Simulation summary

PtCuAl3 (I4mm), on the lattice of NiCuAl3 by GGA-PBEsol → mean distance to the nearest neighbour 2.547 Å, mean distance from the Pt site to its 13 nearest neighbours 2.717 Å
TaS<sub>2</sub>, 2D slab by GGA-PBE → work function 5.02 eV
ordered HgS<sub>0.25</sub>Se<sub>0.75</sub> (P3m1, trigonal), (0001) in-plane biaxial strain of -2.4% by r²SCAN → strain normal to the (0001) plane 2.209 %
ordered In<sub>0.8</sub>Ga<sub>0.2</sub>P (Cm, monoclinic), (010) in-plane biaxial strain of +1.5% by PET-OMat-S+D3(BJ) (machine-learned potential) → energy relative to the unstrained cell 4.717 meV/atom, mean in-plane stress, positive in tension 2.001 GPa
Bi<sub>2</sub>O<sub>2</sub>Se (I4/mmm, tetragonal) by GGA-PBEsol → elastic constant C33 126.6 GPa, elastic constant C44 18.58 GPa
ReVSe<sub>4</sub> (P-6m2, hexagonal) by PBE+D3(BJ) → volume 19.0 Å³ per atom
Zn<sub>2</sub>MnLa (P4/mmm, tetragonal) by r²SCAN → density of states within about 0.2 eV of the Fermi level 0.724 states/eV per atom, mean Fermi velocity 4.093 10⁵ m/s, spin polarisation near the Fermi level -5.22 %, largest spin moment on one atom 3.962 μB
high-temperature clinoenstatite (MgSiO3) (C2/c) by HSE06@PBE → calculated smallest direct gap 6.517 eV [experimental value: MgSiO3 (enstatite, Pbca): band gap 8.8 eV (300 K, normal-incidence specular reflectance)]
La2LuAlO6 (C2/m), -0.8% uniaxial strain along [001] by r²SCAN → mean electron effective mass 1.03 electron masses
WTiSe<sub>5</sub> (Pmn2<sub>1</sub>, orthorhombic), pressure: 2.5 GPa by GGA-PBE → volume 28.8 Å³ per atom
Si2CN4 (Aea2), +2.4% biaxial strain in the (001) plane by GFN1-xTB (tight binding) → calculated band gap 3.66 eV
OsSe2 (Pnnm), on the lattice of FeSe2 by GW (G0W0@PBE) → calculated band gap 0.58 eV
CuS (P4<sub>2</sub>/mmc, tetragonal), pressure: 20 GPa by PET-MAD-S 1.6 (machine-learned potential) → lowest optical phonon at the zone centre (negative if imaginary) 113.1 cm⁻¹
CdZnSe2 (P3m1), at 2 GPa by r²SCAN → lowest optical phonon at the zone centre (negative if imaginary) 38.57 cm⁻¹
WSeTe, sheet, -1.2% biaxial strain in its plane by Stillinger-Weber (force field) → energy relative to the unstrained cell 3.852 meV/atom, mean in-plane stress, positive in tension -1.579 N/m
MgZnSn2O6 (Pmc21) by GGA-PBE → mean electron effective mass 0.21 electron masses